Computed values

formula & space group & case & functional & remark & result \\
\hline
AlHf$_{3}$N & Cmcm, no. 63 & at T = 600 K & DFT-r2SCAN & metallic, and in good metals electrons carry most of the heat; by r2SCAN, their part is 24 W/(m K) at 300 K; the lattice part leaves out scattering by electrons, so may be too high & lattice thermal conductivity (a) 11 W/(m K); lattice thermal conductivity (b) 6.0 W/(m K); lattice thermal conductivity (c) 9.3 W/(m K) \\
AlCrO$_{8}$W$_{2}$ & P2/c, no. 13 & at T = 600 K & r2SCAN+U & - & lattice thermal conductivity 4.6 W/(m K); isotopically pure lattice thermal conductivity 4.6 W/(m K); lattice thermal conductivity in 100 nm grains 3.6 W/(m K); lattice thermal diffusivity 1.3 mm²/s; isochoric heat capacity 3.66 MJ/(m³ K); heat capacity weighted anharmonic linewidth percent of frequency 2.9 \\
CoCr$_{4}$MgO$_{8}$ & I$\bar{4}$m2, no. 119 & at T = 300 K & r2SCAN+U & - & lattice thermal conductivity 48 W/(m K); isotopically pure lattice thermal conductivity 48 W/(m K); lattice thermal conductivity in 100 nm grains 16 W/(m K); lattice thermal diffusivity 17 mm²/s; isochoric heat capacity 2.86 MJ/(m³ K); heat capacity weighted anharmonic linewidth percent of frequency 0.45 \\
AlBiO$_{3}$ & Pmc2$_{1}$, no. 26 & at T = 300 K & DFT-r2SCAN & - & lattice thermal conductivity 4.4 W/(m K); isotopically pure lattice thermal conductivity 4.4 W/(m K); lattice thermal conductivity in 100 nm grains 3.1 W/(m K); lattice thermal diffusivity 1.7 mm²/s; isochoric heat capacity 2.67 MJ/(m³ K); heat capacity weighted anharmonic linewidth percent of frequency 4.0 \\
ordered Sr$_{0.5}$Ca$_{0.5}$O$_{2}$ & C2, no. 5 & at T = 300 K & DFT-r2SCAN & - & lattice thermal conductivity (a) 5.9 W/(m K); lattice thermal conductivity (b) 5.5 W/(m K); lattice thermal conductivity (c) 5.0 W/(m K) \\
Cu$_{3}$Nb$_{2}$O$_{8}$ & P$\bar{1}$, no. 2 & at T = 600 K & DFT-r2SCAN & - & lattice thermal conductivity (a) 2.1 W/(m K); lattice thermal conductivity (b) 1.7 W/(m K); lattice thermal conductivity (c) 2.1 W/(m K) \\
YTa$_{7}$O$_{19}$ (yttrium heptatantalate) & P$\bar{6}$c2, no. 188 & at T = 300 K & DFT-r2SCAN & - & lattice thermal conductivity (a) 1.6 W/(m K); lattice thermal conductivity (b) 1.6 W/(m K); lattice thermal conductivity (c) 3.3 W/(m K) \\
NaGaTe2 & I4/mcm & at 300 K & r2SCAN+rVV10 & - & lattice thermal conductivity (a) 0.57 W/(m K); lattice thermal conductivity (b) 0.57 W/(m K); lattice thermal conductivity (c) 2.1 W/(m K) \\